Relaxed structures from a DFT study of O on P's site at the In core of the 30° Shockley partial in InP (F-43m)

They can include metastable forms and reference structures, such as a clean host or a free molecule. Learned potentials proposed many of the starting structures, and made any amorphous part.

The defect in the dipole's cell (In288OP287, charge -1), relaxed in r2SCAN:
576
Lattice="22.3452 -20.4671 0.9988 21.172 20.4671 -0.9253 0 0 16.707" pbc="T T T"
P 13.006 9.802 -0.427
P 27.515 9.774 -0.252
In 29.911 10.641 -0.332
In 15.426 10.677 -0.314
P 15.442 13.245 -0.327
P 17.898 6.386 -0.239
P 25.147 6.371 -0.194
In 20.318 7.227 -0.198
In 27.555 7.216 -0.245
P 20.286 9.781 -0.219
In 22.699 10.628 -0.207
P 22.698 13.184 -0.171
In 25.102 14.034 -0.199
In 17.873 14.065 -0.203
In 25.226 3.814 -0.13
P 17.94 16.624 -0.121
P 25.126 16.59 -0.117
In 20.365 17.476 -0.075
In 15.863 0.442 0.032
In 22.955 0.411 0.021
P 13.523 -0.479 0.14
In 28.023 -2.979 0.216
P 32.984 -3.735 0.346
In 13.55 -3.035 0.295
In 11.178 -6.568 0.49
In 32.957 -6.31 0.457
P 11.227 -4.05 0.497
P 8.738 -7.282 0.624
In 6.342 -3.007 0.74
In 35.436 -2.896 0.746
P 6.386 -0.443 0.874
In 4.049 0.468 0.996
P 42.908 -0.429 1.085
In 40.497 0.431 1.127
P 35.596 -0.364 1.24
P 4.402 3.002 1.25
In 6.853 3.834 1.305
P 6.92 6.39 1.418
P 9.972 -0.636 1.635
In 35.916 3.945 1.58
P 35.961 6.487 1.595
In 9.359 7.21 1.608
In 11.796 10.681 1.646
P 11.892 2.922 1.713
P 33.521 3.145 1.72
P 14.244 6.386 1.75
In 31.148 7.293 1.727
P 31.13 9.84 1.745
In 14.303 3.829 1.837
P 28.766 6.383 1.84
In 16.667 7.242 1.831
P 16.647 9.801 1.785
In 26.315 10.624 1.843
P 19.191 2.97 1.946
In 28.835 3.819 1.904
P 21.53 6.373 1.897
In 23.942 7.219 1.895
P 23.907 9.777 1.879
In 19.069 10.642 1.861
P 19.081 13.201 1.888
P 26.306 13.182 1.875
In 21.496 14.049 1.921
P 31.265 -0.452 2.009
P 26.434 2.966 1.964
In 21.605 3.818 1.967
P 21.552 16.608 2.011
In 23.963 17.469 1.994
P 24.192 -0.442 2.108
In 12.243 0.411 2.142
In 19.358 0.422 2.13
In 26.598 0.411 2.074
P 16.954 -0.428 2.182
P 19.527 -17.48 2.316
In 21.932 -16.623 2.259
P 22.006 -14.061 2.343
In 24.42 -13.212 2.344
In 22.002 -6.39 2.335
P 21.939 -3.835 2.258
P 29.243 -3.838 2.344
In 17.107 -2.981 2.297
In 24.356 -2.994 2.26
In 33.509 0.671 2.348
In 17.203 -13.182 2.414
P 24.448 -10.652 2.371
P 17.205 -10.626 2.437
In 19.614 -9.789 2.381
In 26.869 -9.806 2.411
P 19.589 -7.232 2.359
P 26.862 -7.248 2.377
In 29.286 -6.394 2.445
P 14.711 -3.846 2.41
In 31.668 -2.953 2.375
P 31.728 -10.683 2.549
In 14.755 -6.404 2.453
In 9.962 -3.102 2.48
In 12.377 -9.817 2.58
P 12.358 -7.265 2.616
P 34.164 -7.214 2.575
In 7.533 -6.437 2.722
In 36.598 -6.377 2.776
P 7.558 -3.884 2.778
P 36.646 -3.817 2.846
In 7.814 0.429 2.806
In 39.093 -3 2.988
P 2.946 -0.437 3.096
P 39.352 -0.451 3.228
In 0.548 0.433 3.15
In 36.959 0.38 3.332
P 8.129 2.928 3.378
P 37.09 2.965 3.603
In 10.588 3.725 3.74
P 10.582 6.308 3.72
In 34.769 7.287 3.705
In 32.382 3.987 3.839
P 32.344 6.519 3.82
In 13 7.214 3.822
P 13.005 9.784 3.753
In 29.927 10.656 3.847
P 17.89 6.37 3.927
In 27.563 7.231 3.93
P 20.285 9.78 3.949
P 27.526 9.789 3.925
In 15.43 10.641 3.87
P 15.451 13.201 3.878
P 15.528 2.968 3.962
P 30.038 2.965 3.984
In 17.958 3.814 4.016
In 25.229 3.816 4.047
P 25.156 6.375 3.983
In 20.309 7.222 3.976
In 22.699 10.634 3.966
P 22.71 13.194 3.998
In 17.874 14.045 3.984
In 25.119 14.051 3.974
In 30.133 0.384 4.14
P 22.823 2.967 4.065
P 17.933 16.601 4.085
P 25.183 16.615 4.054
In 20.351 17.463 4.114
P 27.74 -0.455 4.208
P 20.596 -0.438 4.206
In 15.666 0.424 4.233
In 22.995 0.415 4.192
P 23.123 -17.478 4.347
In 25.541 -16.616 4.346
In 20.728 -2.99 4.342
In 18.309 -16.631 4.412
P 25.626 -14.059 4.437
In 20.794 -13.213 4.437
P 23.211 -7.245 4.432
P 18.324 -3.839 4.379
P 25.57 -3.849 4.37
In 27.994 -2.999 4.408
P 13.224 -0.436 4.368
P 18.387 -14.065 4.488
In 28.05 -13.211 4.498
P 20.813 -10.65 4.467
P 28.091 -10.649 4.512
In 16.004 -9.797 4.539
In 23.228 -9.803 4.456
P 15.978 -7.244 4.525
In 18.382 -6.394 4.451
In 25.632 -6.404 4.454
P 32.988 -3.733 4.525
In 13.477 -2.988 4.477
P 13.6 -10.639 4.644
In 30.52 -9.796 4.619
P 30.535 -7.225 4.554
In 32.958 -6.314 4.638
In 11.115 -6.362 4.68
P 11.058 -3.768 4.692
P 8.732 -7.256 4.804
In 6.426 -2.999 4.906
In 35.459 -2.967 4.966
P 6.715 -0.438 4.997
In 4.261 0.425 5.139
In 33.603 0.647 5.147
P 42.863 -0.445 5.291
In 40.47 0.424 5.376
P 4.433 2.978 5.419
P 35.849 -0.477 5.48
In 6.872 3.812 5.464
P 6.927 6.374 5.582
In 35.955 3.883 5.723
P 35.977 6.437 5.767
In 9.359 7.202 5.779
In 11.795 10.669 5.823
P 11.837 2.883 5.92
P 33.565 3.097 5.893
P 14.229 6.353 5.932
In 31.146 7.288 5.931
P 31.129 9.835 5.929
In 14.272 3.791 6.025
P 28.761 6.385 6.016
In 16.661 7.202 6.004
P 16.655 9.756 5.956
In 19.07 10.623 6.036
In 26.308 10.618 6.019
P 19.194 2.973 6.12
P 26.428 2.964 6.143
In 21.608 3.818 6.143
In 28.828 3.823 6.055
P 21.527 6.374 6.071
In 23.94 7.218 6.068
P 23.9 9.775 6.054
P 19.094 13.18 6.063
P 26.294 13.174 6.056
In 21.504 14.044 6.093
P 31.483 -0.388 6.211
P 21.569 16.603 6.18
In 23.974 17.477 6.153
P 16.975 -0.437 6.28
P 24.169 -0.447 6.309
In 19.373 0.423 6.267
In 26.567 0.409 6.294
In 21.907 -16.624 6.441
P 21.93 -3.841 6.445
In 24.346 -2.999 6.446
P 19.499 -17.484 6.495
P 21.994 -14.063 6.522
In 24.407 -13.205 6.522
P 24.444 -10.647 6.548
P 19.584 -7.24 6.544
In 21.996 -6.397 6.519
P 14.712 -3.858 6.537
P 29.263 -3.821 6.517
In 17.106 -2.99 6.455
In 17.206 -13.198 6.594
P 17.203 -10.64 6.623
In 19.611 -9.798 6.563
In 26.867 -9.801 6.591
P 26.867 -7.241 6.553
In 14.759 -6.414 6.613
In 29.293 -6.382 6.624
In 31.693 -2.919 6.566
In 12.1 0.401 6.562
P 31.726 -10.692 6.724
In 12.376 -9.828 6.729
P 12.36 -7.277 6.711
P 34.159 -7.229 6.753
In 7.522 -6.451 6.91
In 9.923 -3.102 6.919
In 36.598 -6.414 6.976
P 7.523 -3.903 6.998
P 36.641 -3.863 7.061
In 39.073 -3.005 7.188
P 2.973 -0.427 7.196
In 7.669 0.443 7.23
In 0.565 0.429 7.298
P 39.295 -0.456 7.464
In 36.9 0.428 7.646
P 8.083 2.961 7.58
P 9.925 -0.628 7.741
P 37.088 2.987 7.806
In 10.555 3.74 7.937
P 10.57 6.316 7.9
In 34.775 7.249 7.883
P 13.004 9.776 7.93
In 32.389 3.878 8.003
P 32.36 6.439 7.99
In 12.993 7.209 7.998
In 15.443 10.595 8.039
In 29.906 10.641 8.024
P 15.484 13.138 8.035
P 15.556 2.973 8.136
P 17.894 6.384 8.114
In 27.551 7.214 8.11
P 20.281 9.78 8.133
P 27.511 9.773 8.101
In 22.694 10.627 8.145
P 22.817 2.963 8.245
P 30.013 2.992 8.154
In 17.971 3.834 8.191
In 25.227 3.812 8.227
P 25.144 6.369 8.161
In 20.313 7.226 8.154
P 22.694 13.184 8.181
In 17.888 14.033 8.156
In 25.099 14.034 8.153
P 17.972 16.586 8.246
P 25.123 16.59 8.237
In 30.234 0.446 8.273
In 20.379 17.469 8.286
P 20.549 -0.434 8.393
P 27.826 -0.437 8.366
In 15.86 0.44 8.384
In 22.96 0.409 8.385
P 23.118 -17.482 8.518
In 25.54 -16.622 8.507
P 25.582 -3.841 8.545
In 20.708 -2.988 8.521
P 13.521 -0.481 8.492
In 18.314 -16.641 8.612
P 25.622 -14.065 8.604
In 20.79 -13.216 8.621
P 20.817 -10.655 8.646
In 23.229 -9.803 8.636
P 23.217 -7.245 8.609
In 18.365 -6.395 8.631
In 25.637 -6.398 8.631
P 18.299 -3.836 8.559
In 13.548 -3.036 8.648
In 28.006 -2.986 8.58
P 18.387 -14.073 8.672
In 28.051 -13.228 8.666
P 28.086 -10.664 8.686
In 15.985 -9.805 8.718
P 15.956 -7.244 8.706
P 30.526 -7.238 8.731
P 32.969 -3.758 8.707
P 13.578 -10.65 8.82
In 30.513 -9.808 8.794
In 11.173 -6.566 8.846
In 32.949 -6.33 8.817
P 11.224 -4.05 8.851
P 8.733 -7.283 8.979
In 6.339 -3.008 9.094
In 35.432 -2.97 9.16
P 6.381 -0.444 9.228
In 4.043 0.464 9.35
P 42.896 -0.437 9.472
In 40.468 0.402 9.581
P 4.397 2.998 9.604
P 35.679 -0.471 9.685
In 6.848 3.829 9.658
P 6.915 6.384 9.772
P 9.969 -0.636 9.985
In 35.961 3.802 9.977
P 35.976 6.38 9.95
In 9.353 7.201 9.963
In 11.789 10.664 9.999
P 11.89 2.919 10.068
P 33.535 3.086 10.096
P 14.243 6.38 10.107
In 31.151 7.281 10.075
P 31.13 9.831 10.094
In 14.302 3.825 10.192
P 28.765 6.382 10.193
In 16.669 7.227 10.195
In 23.937 7.221 10.248
P 16.65 9.781 10.161
P 23.901 9.778 10.232
In 19.069 10.632 10.221
In 26.309 10.625 10.196
P 26.301 13.182 10.228
P 19.186 2.973 10.302
P 26.437 2.963 10.32
In 21.601 3.819 10.321
In 28.837 3.818 10.261
P 21.524 6.374 10.251
P 19.086 13.188 10.256
In 21.498 14.044 10.279
P 31.337 -0.449 10.402
P 21.558 16.601 10.374
In 23.966 17.466 10.353
P 16.95 -0.428 10.535
P 24.206 -0.441 10.47
In 12.241 0.409 10.495
In 19.354 0.424 10.484
In 26.62 0.408 10.451
In 21.903 -16.637 10.623
P 21.937 -3.84 10.613
In 24.353 -2.995 10.62
P 19.498 -17.503 10.692
P 21.993 -14.075 10.701
In 24.407 -13.22 10.7
P 24.441 -10.659 10.726
In 19.606 -9.804 10.736
P 26.858 -7.251 10.73
P 19.586 -7.245 10.713
In 21.998 -6.397 10.691
P 29.239 -3.84 10.694
In 17.105 -2.982 10.651
In 33.616 0.61 10.74
In 17.193 -13.216 10.776
P 17.2 -10.654 10.792
In 26.862 -9.81 10.766
In 14.752 -6.406 10.805
In 29.283 -6.396 10.801
P 14.71 -3.848 10.763
In 9.959 -3.101 10.833
In 31.672 -2.969 10.757
P 31.721 -10.696 10.903
In 12.376 -9.822 10.93
P 34.16 -7.24 10.925
P 12.356 -7.269 10.968
In 36.615 -6.471 11.109
In 7.529 -6.436 11.074
P 7.556 -3.883 11.132
P 36.692 -3.966 11.162
In 7.814 0.43 11.158
In 39.087 -3.04 11.337
P 2.954 -0.44 11.457
In 0.556 0.425 11.517
P 39.245 -0.486 11.651
P 8.13 2.929 11.73
P 37.069 2.761 12.011
In 34.783 7.264 12.034
In 36.724 -0.016 12.14
In 10.589 3.726 12.095
P 10.583 6.308 12.075
P 13.005 9.786 12.11
In 32.388 3.98 12.19
P 32.35 6.512 12.164
In 13 7.216 12.178
In 15.43 10.642 12.243
In 29.926 10.657 12.192
P 15.527 2.969 12.318
P 30.043 2.968 12.341
P 17.888 6.372 12.296
P 25.154 6.377 12.334
In 20.308 7.222 12.334
In 27.56 7.233 12.28
P 20.285 9.779 12.312
P 27.524 9.791 12.275
In 22.698 10.632 12.324
P 15.45 13.198 12.252
In 17.871 14.046 12.346
In 25.119 14.05 12.331
P 22.821 2.968 12.416
In 17.956 3.816 12.375
In 25.227 3.819 12.397
P 22.711 13.192 12.358
P 25.186 16.613 12.412
In 22.991 0.416 12.542
In 30.211 0.393 12.531
P 17.929 16.598 12.453
In 20.343 17.459 12.47
P 20.593 -0.438 12.557
P 27.8 -0.444 12.575
In 15.663 0.425 12.586
P 23.121 -17.482 12.701
In 25.538 -16.617 12.699
P 18.323 -3.84 12.732
P 25.579 -3.844 12.725
In 20.727 -2.991 12.696
P 13.222 -0.435 12.721
In 18.236 -16.692 12.79
P 18.37 -14.108 12.848
P 25.625 -14.059 12.79
In 20.773 -13.233 12.794
P 20.807 -10.665 12.821
In 23.221 -9.809 12.81
P 23.212 -7.248 12.786
In 18.381 -6.396 12.803
In 25.634 -6.402 12.808
P 33.055 -3.699 12.844
In 13.476 -2.987 12.83
In 28.006 -2.994 12.764
In 28.049 -13.209 12.852
P 28.093 -10.647 12.864
In 16.002 -9.801 12.887
P 15.977 -7.247 12.875
P 30.549 -7.216 12.9
P 13.602 -10.656 12.984
In 30.521 -9.786 12.97
In 11.113 -6.36 13.029
In 32.974 -6.27 12.975
P 11.057 -3.766 13.044
In 35.537 -2.614 13.068
P 8.731 -7.256 13.153
In 6.427 -2.999 13.262
P 6.728 -0.438 13.352
In 4.277 0.426 13.491
In 33.816 0.682 13.585
P 42.858 -0.448 13.652
In 40.458 0.411 13.72
P 4.44 2.981 13.768
In 6.878 3.818 13.816
P 6.933 6.381 13.934
In 35.972 3.89 14.03
P 35.978 6.452 14.112
In 9.365 7.216 14.13
O 35.839 0.357 14.158
In 11.8 10.701 14.171
P 11.84 2.886 14.275
P 33.568 3.145 14.258
P 14.23 6.36 14.289
In 31.145 7.296 14.267
P 16.649 9.778 14.335
P 31.129 9.842 14.274
In 14.274 3.797 14.381
In 28.823 3.83 14.404
P 21.53 6.373 14.427
P 28.76 6.391 14.365
In 16.658 7.219 14.371
In 23.942 7.218 14.421
P 23.903 9.775 14.408
In 19.07 10.629 14.397
In 26.311 10.619 14.372
P 19.09 13.185 14.428
P 26.297 13.174 14.411
P 19.195 2.973 14.475
P 26.425 2.967 14.491
In 21.608 3.819 14.495
In 21.502 14.045 14.451
P 21.566 16.603 14.536
In 23.973 17.476 14.508
P 16.973 -0.437 14.632
P 31.606 -0.359 14.587
In 19.371 0.423 14.618
In 26.564 0.411 14.63
P 24.168 -0.446 14.654
In 21.905 -16.621 14.79
P 21.935 -3.838 14.798
In 17.105 -2.989 14.807
In 24.351 -2.996 14.798
P 19.505 -17.49 14.853
P 21.998 -14.06 14.875
In 17.203 -13.185 14.936
In 24.41 -13.2 14.874
P 24.449 -10.641 14.9
In 19.614 -9.791 14.913
In 26.873 -9.792 14.942
P 19.587 -7.234 14.896
P 26.879 -7.231 14.905
In 22 -6.394 14.87
P 14.712 -3.856 14.889
P 29.296 -3.804 14.865
In 31.739 -2.905 14.874
In 12.102 0.403 14.918
P 17.206 -10.629 14.972
In 14.759 -6.412 14.962
In 29.308 -6.368 14.967
P 31.735 -10.677 15.075
In 12.377 -9.825 15.064
P 12.36 -7.274 15.056
P 34.164 -7.193 15.096
In 7.525 -6.451 15.263
In 36.572 -6.277 15.284
P 36.581 -3.704 15.294
In 9.925 -3.101 15.273
P 7.526 -3.903 15.352
In 39.026 -2.966 15.524
P 2.991 -0.428 15.545
In 0.59 0.435 15.631
In 7.675 0.448 15.585
P 39.184 -0.402 15.778
In 36.83 0.646 15.949
P 8.088 2.967 15.933
P 9.929 -0.627 16.098
P 37.111 3.156 16.181
In 34.765 7.287 16.207
In 10.559 3.75 16.29
In 32.364 3.924 16.338
P 10.576 6.328 16.252
P 32.351 6.477 16.338
In 12.998 7.23 16.351
P 15.557 2.975 16.49
P 30.006 2.996 16.501
In 17.973 3.835 16.546
In 30.221 0.444 16.574
P 22.818 2.964 16.596
P 20.547 -0.434 16.742
P 27.815 -0.432 16.699
P 23.133 -17.476 16.861
In 25.552 -16.616 16.856
P 18.3 -3.831 16.911
P 25.596 -3.834 16.896
In 20.71 -2.986 16.872
In 18.354 -16.578 16.957
P 25.63 -14.058 16.954
P 18.406 -14.022 17.02
In 20.81 -13.189 16.971
In 28.058 -13.22 17.017
P 28.095 -10.655 17.037
P 20.828 -10.632 16.998
In 23.241 -9.79 16.988
P 23.226 -7.234 16.962
In 18.367 -6.389 16.982
In 25.647 -6.39 16.981
In 15.987 -9.792 17.066
In 30.521 -9.795 17.144
P 15.958 -7.233 17.057
P 30.535 -7.224 17.081
P 13.575 -10.62 17.165
